Simulation summary

An O atom (bonded to 2 In and 1 Zn; 3.20 Å from the defect) at an O vacancy (charge +2; the missing O was bonded to 3 In and 1 Ga; nearest metals Ga at 2.1 Å, In at 2.3 Å, In at 2.6 Å, In at 2.6 Å and Ga at 3.3 Å) in amorphous InGaZnO4 of low density (5.53 g/cm³) was studied in DFT (r2SCAN) (remark: not checked against measurements; a learned potential made the glass; includes a lasting rearrangement of the glass; without the cell's charged background, about 0.2 eV higher per unit of positive charge; with the core hole its sign may differ), where its initial-state O 1s binding-energy shift (relative to its element's mean in the defect-free film) equals -0.30 eV and its initial-state O 1s binding-energy shift (relative to the same atom without the defect) equals 0.06 eV.